Calculated properties

With HSE06 with independent particles, we obtain for monoclinic ZrMo2O8 (C2/m) (wavelength: 589) an α_HSE06(589 nm) of 0 per μm, an electronic contribution to the relative permittivity from HSE06 bands at the independent-particle level of 3.88 and a constringence from HSE06 hybrid-functional bands of 25.7.